Calculated properties

## HfSiZr (I4/mmm), constrained to the ZrTiSi lattice
DFT (r2SCAN) results
elastic constant C33: 383.4 GPa
elastic constant C44: 94.73 GPa
Poisson's ratio (Hill average): 0.300

## Mo2Re2SSe7 (Cm), -0.8% uniaxial strain along [001]
r2SCAN+D3(BJ) results
longest distance from S to its first shell of neighbours: 2.396 Å
mean transverse strain: 0.211 %